When vacancy-mediated migration of osmium in IrO<sub>2</sub> [P4<sub>2</sub>/mnm, tetragonal] (on Ir's site, paired with a vacancy of Ir) is calculated with r2SCAN (remark: not checked against measurements), the vacancy–solute binding energy, positive for attraction is 0.55 eV.